{"formula": "trigonal FeRbS₂O₈", "sg": "P3̄", "case": "neutral missing S atom (v_S), supercell of 36 atoms", "xc": "r2SCAN+rVV10", "remark": "not the ground state", "net spin magnetic moment per cell [μB]": 15, "maximum atom-resolved spin moment [μB]": 4.090}
{"formula": "thortveitite-type Sc₂Si₂O₇", "case": "neutral missing Sc atom (v_Sc), supercell of 33 atoms", "xc": "SCAN", "net spin magnetic moment per cell [μB]": 3, "maximum atom-resolved spin moment [μB]": 0.582}
{"formula": "orthorhombic MnLi₂SiO₄", "sg": "Pmn2₁", "case": "substitutional Cu on the Mn site (Cu_Mn), substituted fraction x = 1/4", "xc": "r2SCAN+rVV10", "remark": "doubtful: the moment doesn't fit the electron count, so bands are partly filled on this k-mesh", "net spin magnetic moment per cell [μB]": 15.79, "maximum atom-resolved spin moment [μB]": 4.219}
{"formula": "cubic NiPt₇", "sg": "Fm3̄m", "case": "substitutional Co on the Ni site (Co_Ni), substituted fraction x = 1/4", "xc": "r²SCAN", "remark": "doubtful", "net spin magnetic moment per cell [μB]": 11.99}
{"formula": "benitoite-type BaSi₄O₉", "case": "substitutional Sb on the Si site (Sb_Si) (6-fold site), substituted fraction x = 1/8", "xc": "LAK", "net spin magnetic moment per cell [μB]": 1, "maximum atom-resolved spin moment [μB]": 0.318}
{"formula": "tetragonal NiIrY₂", "sg": "P4/mmm", "case": "substitutional Fe on the Ni site (Fe_Ni), substituted fraction x = 1/8", "xc": "GGA-PBEsol", "remark": "doubtful", "net spin magnetic moment per cell [μB]": 1.307}
{"formula": "tetragonal Ga₄P₃Sb", "sg": "I4̄2m", "case": "substitutional Si on the P site (Si_P) (site 2 of 2), substituted fraction x = 1/12", "xc": "rMS-RPBEl", "remark": "doubtful", "net spin magnetic moment per cell [μB]": 0.263, "maximum atom-resolved spin moment [μB]": 0.038}
{"formula": "rhombohedral SnSrO₃", "sg": "R3̄c", "case": "substitutional Ag on the Sr site (Ag_Sr), dopant: Ag, 25%", "xc": "TASK", "net spin magnetic moment per cell [μB]": 1}
{"formula": "hexagonal Co₃Nb₃GeSi₂", "sg": "P6̄", "case": "substitutional Ga on the Si site (Ga_Si) (next to 3 Co and 6 Nb), dopant: Ga, 25%", "xc": "GGA-PBEsol", "net spin magnetic moment per cell [μB]": 2.2, "maximum atom-resolved spin moment [μB]": 0.372}
{"formula": "Ba2LaNbO6", "sg": "C2/m", "case": "Nd substituting for La, 1 in 4", "xc": "r²SCAN", "net spin magnetic moment per cell [μB]": 3, "maximum atom-resolved spin moment [μB]": 2.898}
{"formula": "Li2MgBr4", "sg": "Cmmm", "case": "Bi substituting for Mg, 1 in 8", "xc": "PBEsol+D3(BJ)", "net spin magnetic moment per cell [μB]": 1}
{"formula": "trigonal RbGeSbBr₆", "sg": "P312", "case": "neutral interstitial Li atom (Liᵢ), supercell of 27 atoms", "xc": "MS1", "net spin magnetic moment per cell [μB]": 0.999}
{"formula": "monoclinic NbCl₃Br", "sg": "C2/m", "case": "neutral missing Cl atom (v_Cl) (2-fold site), supercell of 30 atoms", "xc": "r2SCAN+D3(BJ)", "net spin magnetic moment per cell [μB]": 1, "maximum atom-resolved spin moment [μB]": 0.151}
{"formula": "Ta2VO6", "sg": "P42/mnm", "case": "Ti substituting for Ta, 1 in 8", "xc": "r²SCAN", "remark": "not the ground state", "net spin magnetic moment per cell [μB]": 11, "maximum atom-resolved spin moment [μB]": 2.061}
{"formula": "La6IrO12", "sg": "R-3", "case": "neutral La vacancy, 38-atom cell", "xc": "vdW-DF-C09", "net spin magnetic moment per cell [μB]": 3, "maximum atom-resolved spin moment [μB]": 0.883}
{"formula": "TiTaNb2Co8", "sg": "P-4m2", "case": "W substituting for Nb, 1 in 4", "xc": "r²SCAN", "remark": "doubtful", "net spin magnetic moment per cell [μB]": 23.88}
{"formula": "monoclinic Zn₃CdO₄", "sg": "Pm", "case": "substitutional Cu on the Cd site (Cu_Cd) (site 2 of 2), substituted fraction x = 1/4", "xc": "r2SCAN+D3(BJ)-ATM", "net spin magnetic moment per cell [μB]": 1, "maximum atom-resolved spin moment [μB]": 0.654}
{"formula": "CuTa2O6", "sg": "Imm2", "case": "Nb substituting for Ta, 1 in 8", "xc": "r²SCAN", "net spin magnetic moment per cell [μB]": 4, "maximum atom-resolved spin moment [μB]": 0.668}
{"formula": "orthorhombic BeSiN₂", "sg": "Pna2₁", "case": "substitutional Pd on the Si site (Pd_Si), substituted fraction x = 1/16", "xc": "r2SCAN+D3(BJ)-ATM", "net spin magnetic moment per cell [μB]": 2, "maximum atom-resolved spin moment [μB]": 0.645}
{"formula": "Na4NpO5", "sg": "I4/m", "case": "Cl substituting for O (6-fold site), 1 in 20", "xc": "TASK", "net spin magnetic moment per cell [μB]": 5, "maximum atom-resolved spin moment [μB]": 1.750}
{"formula": "low cristobalite (SiO₂)", "case": "substitutional Nb on the Si site (Nb_Si), dopant: Nb, 25%", "xc": "PBEsol+SOC", "net spin magnetic moment per cell [μB]": 0.999, "maximum atom-resolved spin moment [μB]": 0.632, "maximum on-site orbital magnetic moment (absolute value) [μB]": 0.000}
{"formula": "FeCo4Ga3", "sg": "P4/mmm", "case": "Ni substituting for Fe, 1 in 4", "xc": "r²SCAN", "remark": "doubtful", "net spin magnetic moment per cell [μB]": 20.62}
{"formula": "monoclinic MnLaF₅", "sg": "C2/c", "case": "substitutional Ca on the La site (Ca_La), substituted fraction x = 1/4", "xc": "r2SCAN+rVV10", "remark": "not the ground state", "net spin magnetic moment per cell [μB]": 19, "maximum atom-resolved spin moment [μB]": 4.138}
{"formula": "rhombohedral Al₂Bi₂BaO₇", "sg": "R32", "case": "substitutional Cd on the Al site (Cd_Al), dopant: Cd, 25%", "xc": "vdW-DF2", "net spin magnetic moment per cell [μB]": 1, "maximum atom-resolved spin moment [μB]": 0.342}
{"formula": "hexagonal CrKO₂", "sg": "P6₃/mmc", "case": "neutral missing Cr atom (v_Cr), supercell of 32 atoms", "xc": "GGA-PBEsol", "remark": "not the ground state", "net spin magnetic moment per cell [μB]": 18, "maximum atom-resolved spin moment [μB]": 2.520}
{"formula": "tetragonal Al₄Co₅Mn", "sg": "P4/mmm", "case": "neutral missing Al atom (v_Al) (site 2 of 2), supercell of 40 atoms", "xc": "GGA-PBEsol", "remark": "doubtful", "net spin magnetic moment per cell [μB]": 16.52}
{"formula": "rhombohedral Ti₂MgCaO₆", "sg": "R3", "case": "neutral missing Ca atom (v_Ca), supercell of 40 atoms", "xc": "PBEsol+SOC", "net spin magnetic moment per cell [μB]": 2, "maximum atom-resolved spin moment [μB]": 0.427, "maximum on-site orbital magnetic moment (absolute value) [μB]": 0.002}
{"formula": "zincblende ZnTe", "case": "substitutional Co on the Zn site (Co_Zn), substituted fraction x = 1/27", "xc": "BEEF-vdW", "net spin magnetic moment per cell [μB]": 3.001, "maximum atom-resolved spin moment [μB]": 2.136}
{"formula": "monoclinic Zn₂CdMg₃Se₆", "sg": "Cm", "case": "neutral missing Mg atom (v_Mg) (site 2 of 3), supercell of 36 atoms", "xc": "r2SCAN+rVV10", "remark": "doubtful: the moment doesn't fit the electron count, so bands are partly filled on this k-mesh", "net spin magnetic moment per cell [μB]": 1.758, "maximum atom-resolved spin moment [μB]": 0.307}
{"formula": "Mn3Sn2Se2", "sg": "R-3m", "case": "Sb substituting for Sn (12-fold site), 1 in 8", "xc": "HSE", "net spin magnetic moment per cell [μB]": 39.35, "maximum atom-resolved spin moment [μB]": 3.487}
{"formula": "orthorhombic MnCu₃La₂Ge₄", "sg": "C222", "case": "substitutional In on the Ge site (In_Ge) (site 1 of 3), substituted fraction x = 1/12", "xc": "HSE", "remark": "doubtful", "net spin magnetic moment per cell [μB]": 12.83}
{"formula": "monoclinic MoW₃S₅Te₃", "sg": "Pm", "case": "neutral missing S atom (v_S) (site 5 of 5), supercell of 24 atoms", "xc": "r²SCAN", "remark": "doubtful", "net spin magnetic moment per cell [μB]": 0.125, "maximum atom-resolved spin moment [μB]": 0.141}